First-principles data

According to DFT (r2SCAN), NaTa$_7$Nb$_2$C$_9$ in No. 123 has a density of 11.47 g/cm³, an energy above competing phases of 60 meV/atom and a states at Fermi level of 0.29 per eV per atom.
At the DFT (r2SCAN) level, CrFe2Co4Pt9 in P4/mmm shows a density of 16.13 g/cm³, an energy above competing phases of 36 meV/atom, a cohesive energy of 5.41 eV/atom and a states at Fermi level of 0.74 per eV per atom.